Simulation summary

| formula | symmetry | case | functional | remark | result |
|---|---|---|---|---|---|
| orthorhombic K2 P3 | Fmmm | neutral point defect Pᵢ, calculated in a cell of 30 atoms | r²SCAN+D3(BJ)-ATM | - | net spin moment of the cell 1 μB; largest spin moment on one atom 0.131 μB |
| Sr3SiO5 | P4/ncc | Sb substituting for Si, 1 in 4 | DFT-LDA | - | net spin moment of the cell 1 μB; largest spin moment on one atom 0.265 μB |
| rhombohedral Ca4 Pd1 Pt2 | R3̄m | - | GGA-PBEsol | - | volume 23 Å³/atom |
| cubic Au4 La1 Sb1 | F4̄3m | neutral point defect Bᵢ, calculated in a cell of 24 atoms | r²SCAN | - | largest shift of a host atom 0.501 Å |
| Cd1 I4 V1 | - | neutral point defect Vac(Cd) in a sheet, 36-atom cell, chemical potentials of the pure elements | r²SCAN+D3(BJ)-ATM | doubtful: it includes the strain energy of another functional's geometry | formation energy 2.0 eV |
| rhombohedral Al4 Cu1 Ni2 | R3̄m | (112̄0)-oriented surface, 4.1 Å thick film | rMS-RPBEl | - | work function 4.5 eV |
| tetragonal La1 Pd2 Sc1 | P4/mmm | - | DFT-LDA | - | density of states within about 0.2 eV of the Fermi level 0.950 states/eV per atom; mean Fermi velocity 4.138 10⁵ m/s |
| Pd1 Rh1 | - | (0001)-oriented slab, film thickness ca. 9 Å, {0001} surface in the underlying hexagonal setting, Au substitution at the outermost Pd positions | GGA-PBEsol | - | mean distance to the nearest neighbour 2.662 Å |
| tetragonal B4 Co4 Mg1 Sc1 | P4/mmm | neutral point defect Co(B) (site 2 of 2), 40-atom cell, chemical potentials of the pure elements | HSE | doubtful: it includes the strain energy of another functional's geometry | formation energy 3.1 eV |
| orthorhombic Al1 Fe2 La1 O6 | Imm2 | (100)-oriented surface, 8.4 Å thick film | GGA-PBEsol | - | work function 5.4 eV |
| tetragonal Bi4 Pd1 Rh1 | P4/mmm | (101)-oriented surface, 15.4 Å thick film | HSE | doubtful: it includes the strain energy of another functional's geometry | surface energy 0.6 J/m2 |
| trigonal Co1 Ga4 Ru1 Sc3 | P3 | - | MGGAC | - | density of states within about 0.4 eV of the Fermi level 0.509 states/eV per atom |